We ran RPBE on Ti solute at the fcc Rh Σ7 (321)[-111] STGB (1.23 solute atoms per nm²) (remark: the same calculation in r2SCAN missed its lab check; the solute's site lies off the boundary plane) and found that its minimum segregation energy over all sites, relative to the most stable bulk Rh site (negative if bound) is -0.03 eV.